Calculated properties

When the (10-10) surface of AuAg (R-3m) (6.8 Å film) is calculated with SevenNet-0 (machine-learned potential), the surface energy per unit area is 0.81 J m-2.
When the hexagonal titanium aluminide(11-20) surface (P-6m2, hexagonal) (8.6 Å slab) is calculated with PET-OMAD-S (machine-learned potential), the surface energy per unit area is 1.66 J m-2.
When the (100) surface of Cd5S2Se2Te (I-4m2) (6.5 Å film) is calculated with DFT-PBEsol, the surface energy per unit area is 0.37 J m-2.
We ran DFT-PBE on the (11-20) surface of Ba2PCl (R-3m) (4.6 Å film) (remark: doubtful: it includes the strain energy of another functional's geometry) and found that its surface energy per unit area is 0.46 J m-2.
When the (0001) surface of hexagonal WSi2 (P6222) (6.6 Å film) is calculated with DFT (r2SCAN), the surface energy per unit area is 2.10 J m-2.
When the (100) surface of MgSiO3 (C2/m) (6.2 Å film) is calculated with DFT (LDA) (remark: doubtful: it includes the strain energy of another functional's geometry), the surface energy per unit area is 0.47 J m-2.
We ran MACE-MPA-0 (machine-learned potential) on the (001) surface of YNbO4 (P2/c) (8.0 Å film) and found that its surface energy per unit area is 0.82 J m-2.
We ran DFT (r2SCAN) on the (100) surface of HfZrTi2N2 (Cmmm) (10.4 Å film) (remark: doubtful: it includes the strain energy of another functional's geometry) and found that its surface energy per unit area is 2.15 J m-2.